First-principles data

## YNb2Ru2 (space group I4/mmm)
DFT-r2SCAN results
interband ε2 (0.5 eV): 68
interband ε2 (0.75 eV): 41
interband ε2 (1 eV): 25
interband ε2 (1.25 eV): 17
interband ε2 (1.5 eV): 17
interband ε2 (2 eV): 20

## La5Ga2Al intermetallic (space group I4/mcm)
DFT-r2SCAN results
volume: 30.5 Å³/atom